Computed values

At the transition-state theory on r2SCAN+rVV10 level, a single Co adatom on Al(110) (remark: this method missed its lab check on barriers; the adatom is metastable, as it's lower once it enters or rearranges the surface; the prefactor is assumed, and may be tenfold off) shows a rate constant kex(25 °C) per path for exchange with a surface atom of 73000 s⁻¹, a rate constant kex(100 °C) per path for exchange with a surface atom of 2.8e+06 s⁻¹, a rate constant kex(250 °C) per path for exchange with a surface atom of 1.9e+08 s⁻¹ and a rate constant kex(400 °C) per path for exchange with a surface atom of 1.9e+09 s⁻¹.

According to transition-state theory on PBEsol with r2SCAN+rVV10's prefactor, isolated Ti(ads) on biaxially strained Au(111) (ε = −3%, compressive) (remark: not checked against measurements; the adatom is metastable, as it's lower once it enters or rearranges the surface; the prefactor is assumed, and may be tenfold off) has a rate constant kex(25 °C) per path for exchange with a surface atom of 15000 s⁻¹, a rate constant kex(100 °C) per path for exchange with a surface atom of 690000 s⁻¹, a rate constant kex(250 °C) per path for exchange with a surface atom of 5.3e+07 s⁻¹ and a rate constant kex(400 °C) per path for exchange with a surface atom of 6e+08 s⁻¹.

At the transition-state theory on PBEsol with r2SCAN+rVV10's prefactor level, a single Ag atom adsorbed on Cu(110) (remark: the same calculation in r2SCAN+rVV10 missed its lab check on barriers; the prefactor is assumed, and may be tenfold off) shows a rate constant kex(25 °C) per path for exchange with a surface atom of 48000 s⁻¹, a rate constant kex(100 °C) per path for exchange with a surface atom of 1.6e+06 s⁻¹, a rate constant kex(250 °C) per path for exchange with a surface atom of 8.4e+07 s⁻¹ and a rate constant kex(400 °C) per path for exchange with a surface atom of 7.6e+08 s⁻¹.